Computed values

anti-NiAs-type rhodium monoboride
functional: DFT (r2SCAN)
mean phonon frequency (Rh): 187 cm-1
mean phonon frequency (B): 474 cm-1

Li2KAs (Pmmn)
functional: DFT (r2SCAN)
mean on site force constant (K): 24 N/m
mean on site force constant (Li): 48 N/m
mean on site force constant (As): 76 N/m

HfZn2O4 (C2/m)
functional: DFT (r2SCAN)
nearest neighbours (Zn–O): 1.89 Å
nearest neighbours (Hf–O): 2.09 Å

Sn2Mg2CaSr (P3m1), negative charge carriers (e⁻)
functional: r2SCAN with spin–orbit coupling
remark: The undoped crystal's own electrons and holes change the coefficient by 10 μV/K or more up to 10²⁰ per cm³ at 300 K, up to 10²⁰ at 600 K and up to 10²⁰ at 900 K, and the second set's often at heavier doping and lower temperature too. Those values hang on the overlap, and on giving electrons and holes the same relaxation time. r2SCAN can close a real gap. HSE06 gives these bands no gap
Seebeck coefficient at 600 K (doping 1e+18 per cm³): -42 μV/K
Seebeck coefficient at 600 K (doping 1e+19 per cm³): -43 μV/K
Seebeck coefficient at 600 K (doping 1e+20 per cm³): -48 μV/K
Seebeck coefficient at 600 K (doping 1e+21 per cm³): -45 μV/K